Calculated properties

* polar orthorhombic (Pca2_1) Hf$_{0.5}$Zr$_{0.5}$O$_{2}$, Gd on 3.12% of cation sites, Ga on 3.12% of cation sites, compensating O vacancies on 1.56% of O sites, zero stress, single Hf$_{15}$Zr$_{15}$GdGaO$_{63}$ SQS, homogeneous polarization switching via Pbcm, O ions crossing the cation planes: r2SCAN+rVV10 (remark: this method missed its lab check; real films switch at far lower fields) intrinsic coercive field from the maximum slope of the switching path, forward 15.2 MV/cm, intrinsic coercive field from max. dE/dP along the path, backward switching 14.4 MV/cm
* polar o-HfO$_{2}$ with 3.12% of the cations replaced by Ba and 1.56% of the O sites left vacant as compensation, (001)-oriented film at -1% epitaxial strain, biaxial, one Hf$_{31}$BaO$_{63}$ special quasirandom structure, uniform switching in which polar layers become spacers and vice versa: r2SCAN+rVV10 (remark: this method missed its lab check; real films switch at far lower fields) intrinsic coercive field from the maximum slope of the switching path, forward 16.8 MV/cm, intrinsic coercive field from max. dE/dP along the path, backward switching 14.8 MV/cm
* polar o-Hf$_{0.5}$Zr$_{0.5}$O$_{2}$ with 6.25% of the cations replaced by Sc and 1.56% of the O sites left vacant as compensation, (111)-oriented film at 0% epitaxial strain, biaxial, one Hf$_{15}$Zr$_{15}$Sc$_{2}$O$_{63}$ special quasirandom structure, uniform switching in which polar layers become spacers and vice versa: DFT-r2SCAN (remark: the same calculation in r2SCAN+rVV10 missed its lab check; real films switch at far lower fields) intrinsic coercive field from the maximum slope of the switching path, forward 12.0 MV/cm, intrinsic coercive field from max. dE/dP along the path, backward switching 10.9 MV/cm
* polar orthorhombic (Pca21) HfO2 with Sr on 3.12% of the cation sites and compensating vacancies on 1.56% of the O sites, (001) film at +1% biaxial strain, one quasi-random Hf31SrO63 cell, uniform polarization reversal with the polar and spacer layers swapping roles: DFT-PBEsol (remark: the same calculation in r2SCAN+rVV10 missed its lab check; real films switch at far lower fields) intrinsic coercive field from the maximum slope of the switching path, forward 19.9 MV/cm, intrinsic coercive field from max. dE/dP along the path, backward switching 15.8 MV/cm
* polar o-ZrO$_{2}$ with 18.8% of the cations replaced by Sc and 4.69% of the O sites left vacant as compensation, zero external stress, single Zr$_{26}$Sc$_{6}$O$_{61}$ SQS cell, concerted ferroelectric switching via tetragonal geometry: DFT-PBEsol (remark: the same calculation in r2SCAN+rVV10 missed its lab check; a more distorted form of the stress-free polar phase is lower; real films switch at far lower fields) intrinsic coercive field from the maximum slope of the switching path, forward 4.5 MV/cm, intrinsic coercive field from max. dE/dP along the path, backward switching 3.0 MV/cm
* polar orthorhombic (Pca21) HfO2 with Ba on 6.25% of the cation sites and compensating vacancies on 3.12% of the O sites, stress-free, one quasi-random Hf30Ba2O62 cell, uniform polarization reversal with oxygen crossing the cation planes, through Pbcm: DFT (LDA) (remark: the same calculation in r2SCAN+rVV10 missed its lab check; real films switch at far lower fields) intrinsic coercive field from the maximum slope of the switching path, forward 18.5 MV/cm, intrinsic coercive field from max. dE/dP along the path, backward switching 18.6 MV/cm
* Sc- and Ta-codoped o-Hf$_{0.5}$Zr$_{0.5}$O$_{2}$ (Pca2₁), Sc at 6.25% and Ta at 6.25% of the cation sublattice, zero stress, single Hf$_{14}$Zr$_{14}$Sc$_{2}$Ta$_{2}$O$_{64}$ SQS, homogeneous polarization switching via Pbcm, O ions crossing the cation planes: DFT-r2SCAN (remark: the same calculation in r2SCAN+rVV10 missed its lab check; real films switch at far lower fields) intrinsic coercive field from the maximum slope of the switching path, forward 16.6 MV/cm, intrinsic coercive field from max. dE/dP along the path, backward switching 16.5 MV/cm
* polar o-phase of ZrO$_{2}$ (Pca2₁), (111)-oriented layer strained biaxially by 0%, whole-crystal polarization flip in which oxygen goes through the planes of metal atoms, by way of Pbcm: DFT-PBEsol (remark: the same calculation in r2SCAN+rVV10 missed its lab check; real films switch at far lower fields) intrinsic coercive field from the maximum slope of the switching path, forward 14.6 MV/cm, intrinsic coercive field from max. dE/dP along the path, backward switching 14.6 MV/cm
* polar o-Hf$_{0.5}$Zr$_{0.5}$O$_{2}$ with 3.12% of the cations replaced by Mg and 1.56% of the O sites left vacant as compensation, Zr$_{16}$Hf$_{15}$MgO$_{63}$ SQS (one configuration), (001) film strained biaxially by -2%, collective polarization reversal, anions crossing the cation planes, Pbcm-mediated: r2SCAN+rVV10 (remark: this method missed its lab check; real films switch at far lower fields) intrinsic coercive field from the maximum slope of the switching path, forward 17.5 MV/cm, intrinsic coercive field from max. dE/dP along the path, backward switching 17.6 MV/cm
* polar o-ZrO$_{2}$ with 6.25% of the cations replaced by Y and 1.56% of the O sites left vacant as compensation, (001)-oriented film at -3% epitaxial strain, biaxial, one Zr$_{30}$Y$_{2}$O$_{63}$ special quasirandom structure, uniform switching in which polar layers become spacers and vice versa: DFT-r2SCAN (remark: the same calculation in r2SCAN+rVV10 missed its lab check; real films switch at far lower fields) intrinsic coercive field from the maximum slope of the switching path, forward 8.6 MV/cm, intrinsic coercive field from max. dE/dP along the path, backward switching 6.4 MV/cm
* La- and Nb-codoped o-ZrO$_{2}$ (Pca2₁), La at 3.12% and Nb at 3.12% of the cation sublattice, zero external stress, single Zr$_{30}$LaNbO$_{64}$ SQS cell, concerted ferroelectric switching via tetragonal geometry: DFT-PBEsol (remark: the same calculation in r2SCAN+rVV10 missed its lab check; real films switch at far lower fields) intrinsic coercive field from the maximum slope of the switching path, forward 9.8 MV/cm, intrinsic coercive field from max. dE/dP along the path, backward switching 9.5 MV/cm
* wurtzite Al$_{0.75}$Sc$_{0.25}$N doped with 16.7% Ga on the cation sites, (0001) epitaxial film, biaxial strain of -3%, alloy modelled by one Al$_{28}$Sc$_{12}$Ga$_{8}$N$_{48}$ SQS, spatially uniform P reversal passing through hexagonal BN-like layers: r2SCAN+rVV10 (remark: this method missed its lab check; real films switch at far lower fields) intrinsic coercive field from the maximum slope of the switching path, forward 43.2 MV/cm, intrinsic coercive field from max. dE/dP along the path, backward switching 43.7 MV/cm